DFT results

- La3CuO6, (110) film, about 10 Å thick (on the ordered crystal's own axes): DFT-r2SCAN CBM depth below vacuum 4.43 eV
- La$_6$GeTe$_5$ (space group C2/m, monoclinic), chlorine-for-tellurium substitution (site 3 of 3), site fraction 1/15: vdW-DF (remark: doubtful: it includes the strain energy of another functional's geometry) energy of substitution -0.37 eV
- Ta$_2$V$_3$Co (space group R$\bar{3}$m, rhombohedral), titanium-for-vanadium substitution, site fraction 1/12: DFT-HSE06 electronic density of states near the Fermi level (within about 0.4 eV) 0.724 states/eV per atom
- Cu$_2$HgSnS$_4$ (space group I$\bar{4}$2m, tetragonal), aluminum-for-tin substitution, site fraction 1/4: optB88-vdW (remark: doubtful: it includes the strain energy of another functional's geometry) energy of substitution -1.83 eV
- Al$_5$NAs$_4$ (space group Cm, monoclinic), neutral arsenic antisite on the aluminum site (site 2 of 5), 50 atoms per supercell: DFT (LDA) (remark: doubtful) calculated highest occupied to lowest unoccupied eigenvalue gap 0.117 eV
- Sr2AuCu (space group P21/m), La substituting for Sr (next to 3 Au and 4 Cu), 1 in 16: DFT-HSE06 electronic density of states near the Fermi level (within about 0.4 eV) 0.480 states/eV per atom
- MgLa$_2$CoC (space group P4/mmm, tetragonal), silicon-for-carbon substitution, site fraction 1/6: DFT-r2SCAN lattice parameter along the a axis 5.537 Å, unit-cell edge length c 3.749 Å, mean dopant–neighbour distance over the 2 closest atoms 2.205 Å, relative variation of the volume per atom 4.832 %
- Hf$_2$Si (space group I4/mcm, tetragonal), nickel-for-hafnium substitution, 25% Ni doping: DFT-HSE06 electronic density of states near the Fermi level (within about 0.4 eV) 0.528 states/eV per atom